- V6CrSi in Pm-3: r²SCAN volume 12.9 Å³/atom